{"compound": "cubic BaO₃Ti", "space_group": "Pm-3m", "system": "-0.75% (110) biaxial strain", "method": "PBE", "calculated min. direct gap [eV]": 1.846, "experimental value": "unstrained BaO3Ti (Pm-3m): band gap = 3.41 eV (thermal gap from high-temperature equilibrium conductivity (above 600 C), conductivity minimum vs PO2)"}